Calculated properties

orthorhombic perovskite AlO<sub>3</sub>Sc
functional: BEEF-vdW
elastic stiffness c33: 376 GPa
elastic stiffness c44: 113 GPa
elastic stiffness c66: 146 GPa

AlB2-type B<sub>2</sub>Ta
functional: rev-vdW-DF2
elastic stiffness c33: 441 GPa
elastic stiffness c44: 212 GPa
elastic stiffness c66: 229 GPa

B<sub>6</sub>Ce (Pm-3m, cubic)
functional: DFT-PBE
elastic stiffness c33: 480 GPa
elastic stiffness c44: 72.9 GPa
elastic stiffness c66: 72.9 GPa
experiment: C44 = 81 GPa (CsCl-type)

CrNaO<sub>6</sub>Si<sub>2</sub> (C2/c, monoclinic)
functional: revTPSS
elastic stiffness c33: 271 GPa
elastic stiffness c44: 65.6 GPa
elastic stiffness c66: 96.3 GPa